Crystal & Space group & Case & Theory & Result \\
\hline
Sc6AlGaO2 & Fmmm & -1.5% uniaxial strain along [010], other dimensions held & r2SCAN+SOC & D(E) averaged from about 0.2 eV below to about 0.2 eV above E$_F$ 0.517 states/eV per atom \\
SnIn$_3$Au$_2$Cu$_2$ & Pmm2 & - & SOGGA & D(E) averaged from about 0.2 eV below to about 0.2 eV above E$_F$ 0.294 states/eV per atom \\
NiFr$_2$F$_6$ & Fm-3m & - & PET-MAD-S 1.6 (machine-learned potential) & atomic volume 20.0 Å3/atom \\
UPO & P4/nmm & - & DFT (PBEsol) & magnetization M 0.71 μB/atom \\
Ag$_2$NaPS$_4$ & I-42m & - & DFT (PBEsol) & ρ$_{calc}$ 3.815 g/cm3; mean nearest-neighbour distance 2.265 angstrom; a-axis length 6.074 angstrom; unit-cell parameter c 9.389 angstrom; Na-site bond length averaged over the 8 nearest neighbours 3.336 angstrom \\
AlW$_4$GeC$_2$ & P-6m2 & - & PET-OMat-S (machine-learned potential) & compression modulus 206 GPa \\
InZr$_2$N & P6$_3$/mmc & - & r2SCAN+rVV10 & D(E) averaged from about 0.2 eV below to about 0.2 eV above E$_F$ 0.401 states/eV per atom \\
Y$_2$BaN$_2$ & I4/mmm & - & PET-MAD-S 1.6 (machine-learned potential) & formation energy from the elements -1.27 eV per atom \\